DFT results

Calculations on NaCrO(AsO4) (C2/c) with r2SCAN yield a B_0 of 106 GPa.
With r2SCAN+rVV10, we obtain for tetragonal GeS2 (I-42d) a B_0 of 27 GPa. As measured, GeS2 (amorphous) has a bulk modulus of 13.5 GPa.
Calculations on Fe15O16 (P1) with r2SCAN+U yield a B_0 of 152 GPa.
With r2SCAN+rVV10, we obtain for Bi2GeSe4 (R3m) a B_0 of 35 GPa.
With r2SCAN+rVV10, we obtain for Ho3TlC (Pm-3m) a B_0 of 90 GPa.
With r2SCAN+rVV10, we obtain for Sr2LaGa11O20 (Cm) a B_0 of 121 GPa.
Calculations on MnRh5Zn6 (Immm) with r2SCAN yield a B_0 of 175 GPa.
Calculations on Sc4CS2 (Cmmm) with r2SCAN yield a B_0 of 92 GPa.